Calculated properties

At the HSE06 on r2SCAN geometries level, an O atom (bonded to 1 In, 1 Ga and 1 Zn; 3.48 Å from the defect) at an O vacancy (charge +2; the missing O was bonded to 2 In and 1 Zn; nearest metals Zn at 2.8 Å, In at 2.9 Å, Zn at 3.2 Å, In at 3.3 Å and Ga at 3.6 Å) in reduced-density amorphous InGaZnO4 (ρ = 5.53 g cm⁻³) (remark: such values missed their lab check; a learned potential made the glass) shows a quadrupole coupling C_Q of ¹⁷O of 5.32 MHz.
At the RPBE on rescaled r2SCAN geometries level, a free-standing 0.47 nm thick (10-10) film of Ru (P63/mmc) (4 atomic layers, both surfaces Ru-terminated and cleaved 0.78 Å above the next layer, T = 300 K, transport along [0001]) (remark: not checked against measurements) shows a ballistic conductance per width of 11.5 G₀/nm, a ballistic conductance per cross-sectional area of 1.89 ×10¹⁵ S/m², a ratio to the bulk's ballistic conductance per area of 1.14 and a ratio to the bulk's conductivity (at the same constant relaxation time) of 0.740.
At the ωB97M-V//ωB97X-D3(BJ) level, the gas-phase ion-pair formation e⁻ + tBu-dad → (CH3)3CNCHCHNC(CH2)(CH3)2⁺ (rearranged) + H⁻ + e⁻ (parent molecule: 1,4-di-tert-butyl-1,4-diazabutadiene) (remark: not checked against measurements) shows a thermochemical threshold energy at 0 K of 8.05 eV.
According to r2SCAN, an O atom (bonded to 4 In; 3.71 Å from the defect) at interstitial H (charge +1; as a hydroxyl; nearest metals In at 2.6 Å, In at 2.8 Å, In at 2.8 Å, In at 3.0 Å and Ga at 3.1 Å) in amorphous In-Ga-Zn oxide (In:Ga:Zn = 2:1:1) (remark: such values missed their lab check; a learned potential made the glass) has a quadrupole coupling C_Q of ¹⁷O of 3.42 MHz and a field-gradient asymmetry η of 0.44.
At the r2SCAN+rVV10 + spin-orbit coupling level, Rh-for-Mo substitution in a freestanding 2H-phase MoS2 monolayer (remark: such values missed their lab check) shows a transition level above valence band (+2/+1) of -0.40 eV, a transition level below conduction band (+2/+1) of 2.13 eV, a transition level relative to the vacuum level (+2/+1) of -6.52 eV, a transition level above valence band (+1/0) of 0.50 eV, a transition level below conduction band (+1/0) of 1.23 eV and a transition level relative to the vacuum level (+1/0) of -5.63 eV.
At the ωB97M-V/C-PCM//B3LYP-D4 level, water attack on cluster-modeled Ga2O3 (Ga(OH)F(H2O)-OGa(OH)2(H2O)) with Ga-O bond rupture in aqueous solution (hydrolysis in pure water, 3 additional explicit water molecules) (remark: this method missed its lab check; the change with temperature is unreliable; the metal has fewer neighbors than in many solids, so may react far more easily than its film; the metal may hold too few waters; ωB97M-V's barriers on metals are below measured ones; forms with a further bridge, which can be much lower, were left out) shows a log10 of the Eyring rate per bond in s⁻¹ (80 °C, in pure water) of 8.5 and a log10 of the Eyring rate per bond in s⁻¹ (160 °C, in pure water) of 8.2.
At the ωB97M-V/SMD//B3LYP-D4 with 12 explicit outer waters level, C3H3NS (solvent: water) (singlet; ligand, in any protonation state: thiazole) shows a mean total intrinsic atomic orbital charge on the outer waters of -0.10 e.
At the PBEsol on rescaled r2SCAN geometries level, a free-standing 0.67 nm thick (110) film of Rh (Fm-3m) (5-atomic-layer-thick film) (remark: this method missed its lab check on elements' work functions) shows a work function of 4.65 eV.